LiAg2VO4 [I-4], ion: Ag, by: vacancy, directions: 3; a learned potential (on structures that it relaxed and DFT didn't); ML-potential V_Ag diffusion barrier E_mig for transport in all three directions: 0.14 eV